Computed values

compound & symmetry & case & functional & result \\
\hline
monoclinic Zr$_2$Br$_6$Cl(001) slab & C2/m & against: TiO2 & band alignment (HSE06, as a correction to r²SCAN+rVV10) & HSE06 conduction band minimum of the most stable surface referenced to the rutile TiO$_2$ CBM 0.65 eV; hole barrier Φ$_h$ from rutile TiO$_2$ at the HSE06 level -2.84 eV; lower of the electron and hole barriers from rutile TiO$_2$ at the HSE06 level -2.84 eV \\
monoclinic CsKWO$_4$ & C2/m & - & HSE06 hybrid DFT & calculated E$_g$ (direct) 6.32 eV \\
Pb3Br7 & C2/m & - & r²SCAN+rVV10 & atomic volume 32.2 Å³ per atom \\
monoclinic MgRh$_2$Te$_4$ & C2/m & - & r2SCAN meta-GGA & theoretical density 7.16 g/cm³; energy above the convex hull of competing phases 56 meV per atom; energy of cohesion 3.66 eV per atom; electronic DOS g(E$_F$) 0.24 per eV per atom \\